First-principles data

a free-standing GeO$_2$(110) thin film (rutile, P42/mnm, 4 cation layers) (2×1 cell, with 4 HF taken up on each face per 36 Å² cell) was studied in one-shot HSE06 on r2SCAN+rVV10 orbitals and geometries (remark: not checked against measurements; some molecules are loosely bound and turn easily; sensitive to the arrangement of H; the k-mesh can miss a band edge), where its mean ionization potential (IP) of the top and bottom surfaces equals 9.54 eV, its χ (mean of both faces) equals 5.36 eV and its theoretical energy gap (counting any surface states) equals 4.17 eV.
polar orthorhombic (Pca21) Hf$_{0.5}$Zr$_{0.5}$O$_2$ ((011) film at -3% biaxial strain, one quasi-random Hf16Zr16O64 cell, lowest unconstrained path found for polarization reversal in 32 formula units) was studied in DFT (PBEsol) (remark: not checked against measurements; the path passes a structure below both polar states), where its polarization reversal barrier equals 12.2 meV per formula unit.
Ba-doped polar orthorhombic Hf$_{0.5}$Zr$_{0.5}$O$_2$ (Pca2₁) with Ba on 3.12% of cation sites and charge-compensating vacancies on 1.56% of O sites ((001) film at +1% biaxial strain, one quasi-random Zr16Hf15BaO63 cell, uniform polarization reversal through the tetragonal structure) was studied in r2SCAN+rVV10 (remark: the tetragonal structure is distorted), where its average relative displacement of anions and cations on polarization reversal equals 0.499 Å and its effective charge of an anion over its travel equals -1.93 e.
the first transition state in the aqueous cleavage of the Si-O bond of SiH(SiH3)2-OH (a cluster model of silicon) by OH⁻ (3 further explicit waters, etchant at 1 mol/L, associative path; at this point: Si-O forms) was studied in B3LYP-D4/C-PCM, where its length of the Si–O bond to the leaving group equals 1.677 Å, its imaginary frequency (absolute value) equals 82 cm-1, its bond-forming Si–O distance equals 2.826 Å and its angle θ between the incipient bond and the bond to the leaving group (LG) equals 70 deg.
Within harmonic transition-state theory on optB88-vdW//rev-vdW-DF2, the step SiH$_4$* + Cl* -> SiH$_3$* + HCl* on Si-terminated tetragonal MoSi$_2$(112) at 8.1 Cl per nm² precoverage (1.24 nm² cell) (remark: the same calculation in rev-vdW-DF2 missed its lab check on clean surfaces' barriers; the surface itself rearranges; the layer has a lower arrangement that the search missed; the barrier may be too high, as the path starts above the reactants' lowest state; the layer rearranges into a higher form than its reference, and a lower one may exist; may include a further rebuilding of the surface) is found to have a log10 of the forward rate constant in s⁻¹ at 200 °C, per site at unit coverages of -10.2, a log10 of the forward rate constant in s⁻¹ at 300 °C, per site at unit coverages of -6.4 and a log10 of the forward rate constant in s⁻¹ at 400 °C, per site at unit coverages of -3.7.
Zn impurity at the Σ9 (114)[1$\bar{1}$0] symmetric tilt grain boundary in face-centered cubic Rh (one solute atom per 1.23 nm²) was studied in DFT (PBEsol) (remark: only its sign in r2SCAN was checked against measurements; the fracture surfaces are metastable), where its free-surface minus interface segregation energy per solute atom (Rice-Wang, negative = embrittling), with the solute at its as-cleaved surface site equals -0.06 eV.
V$_{Ga}$–Sc$_{Ga}$ in GaN (gallium(III) nitride) (charge -1, spin 1, about Cs symmetry, nucleus: Ga with 4 N at 1.92 to 1.96 Å, 1.92 Å from the atom with the most spin, mean of 2 alike) was studied in HSE06 hybrid DFT (remark: the isotropic part lacks core polarization), where its smallest-magnitude principal value of the ⁶⁹Ga hyperfine tensor equals -50.3 MHz, its intermediate-magnitude principal value of the ⁶⁹Ga hyperfine tensor equals -51.4 MHz and its gallium-69 hyperfine parameter along the principal axis of strongest coupling equals -51.7 MHz.
Within detailed balance with unit sticking on rev-vdW-DF2, Hacac adsorbed on Al-terminated Ni2Al3(10-11) (Hacac: acetylacetone (enol)) (remark: this method missed its lab check on binding energies) is found to have a log10 of the thermal desorption rate constant k$_{des}$ in s⁻¹ at 200 °C of -10.0, a log10 of the thermal desorption rate constant k$_{des}$ in s⁻¹ at 300 °C of -4.9 and a log10 of the thermal desorption rate constant k$_{des}$ in s⁻¹ at 400 °C of -1.3.
Within ωB97M-V/SMD//B3LYP-D4, the aqueous reaction HCl + Al(OH)2(NHAlCl2(H2O))(H2O) → Al(OH)2(NH2)(H2O) + AlCl3(H2O) (undissociated molecules at 1 mol/L in pure water, no explicit solvent) (remark: checked against only a few measurements) is found to have a reaction Gibbs energy Δ$_r$G at 25 °C of -53.7 kJ mol⁻¹ and an electronic reaction energy ΔE of -46.2 kJ mol⁻¹.
An O atom (neighbours Zn at 2.05 Å (which has 4 O), In at 2.15 Å (6 O), In at 2.20 Å (5 O), In at 2.31 Å (5 O); 3.27 Å from the defect) at an O vacancy holding one H (charge 0; as H on metal; the missing O was bonded to 1 In, 1 Ga and 2 Zn; nearest metals Ga at 1.6 Å, In at 2.0 Å, Zn at 2.6 Å, Zn at 2.7 Å and Zn at 2.7 Å) in In-Ga-Zn oxide (amorphous, 5:1:6 metal atomic ratio) was studied in r2SCAN meta-GGA (remark: a learned potential made the glass; it may ionize in a larger cell; this form is never the stable one in HSE06), where its N$_s$↑ − N$_s$↓ in the atom's PAW sphere equals 0.006 electrons and its p-projected spin density integrated over the atomic PAW sphere equals 0.050 electrons.
Within HSE06 hybrid DFT, Sb$_{Sn}$–In$_{Sn}$ in rutile stannic oxide (#136) (charge +1, spin 1/2, about Cs symmetry, nucleus: In with 6 O at 2.10 to 2.28 Å, part of the defect, 2.28 Å from the atom with the most spin) (remark: the isotropic part lacks core polarization) is found to have a smallest-magnitude principal component of the indium-115 hyperfine interaction of -43.3 MHz, a ¹¹⁵In A-tensor principal component (middle in magnitude) of -45.0 MHz and a ¹¹⁵In hyperfine A-tensor eigenvalue with the largest absolute value of -49.5 MHz.
the gas-phase silylation Mo(CH2CHCH2)Cp(CO)2 + Si2Cl6 → Mo(SiCl3)Cp(CO)2 + SiCl3CH2CHCH2 was studied in transition-state theory with Eckart tunneling on PW6B95-D3(BJ)//ωB97X-D3(BJ) (remark: not checked against measurements), where its log₁₀ of the second-order rate constant (cm³ molecule⁻¹ s⁻¹) in the infinite-pressure limit at 100 °C equals -40.0, its log₁₀ of the second-order rate constant (cm³ molecule⁻¹ s⁻¹) in the infinite-pressure limit at 200 °C equals -35.0, its log₁₀ of the second-order rate constant (cm³ molecule⁻¹ s⁻¹) in the infinite-pressure limit at 300 °C equals -31.8 and its log₁₀ of the second-order rate constant (cm³ molecule⁻¹ s⁻¹) in the infinite-pressure limit at 400 °C equals -29.4.
OH⁻-induced rupture of the Si–Si bond in the model SiGe cluster Si(OH)$_3$-Si(GeH$_3$)$_3$ in water (3 further explicit waters, etchant at 1 mol/L, associative path) was studied in r2SCAN-D4/SMD//B3LYP-D4 (remark: this method missed its lab check; in ωB97M-V/SMD it lies below a neighboring minimum, so is no barrier from that side), where its ΔG(TS2, Si–Si cleavage) vs. separated reactants at 25 °C equals 6.9 kJ mol⁻¹.
Interstitial Zn in diamond-cubic Ge (Fd-3m) (at the measured lattice, charge +1, spin 1/2, about Td symmetry, nucleus: Ge with 4 Ge at 2.44 to 2.45 Å, 4.71 Å from the atom with the most spin, mean of 12 alike) was studied in PBEsol on HSE06 geometries (remark: probably depends on the cell's size), where its spin density integrated over the atom's Voronoi cell equals 0.007 electrons.
Within r2SCAN+rVV10//rev-vdW-DF2, SiHCl$_3$/C54-TiSi$_2$(111) (Si termination, CH$_3$ precoverage 8.8 nm⁻²) (1.36 nm² cell) (remark: the same calculation in rev-vdW-DF2 missed its lab check on clean surfaces; the surface itself rearranges; a pose with a barely broken bond is lower; an adsorbed state may be short-lived; may include a further rebuilding of the surface) is found to have a change in adsorption energy relative to the clean surface (positive = weaker binding) of -0.02 eV.
Within PBEsol on rescaled r2SCAN geometries, an unsupported 1.12-nm-thick nanosheet with (111) faces, made of cubic RuAl (ruthenium aluminide) (#221) (13 atomic layers, both faces Al-terminated, with 6.5 O atoms/nm² adsorbed in an ordered layer on the top face) is found to have a N(E$_F$) per atom of the conductor of 0.893 states/(eV atom).